At the HSE06 level, the (001) surface of TiNb2Mo6 (P-1) (15.1 Å film) shows a work function of 3.95 eV.
According to optB88-vdW, the cubic CaYPt2(110) surface (Fm-3m) (7.3 Å slab) has a work function of 2.95 eV.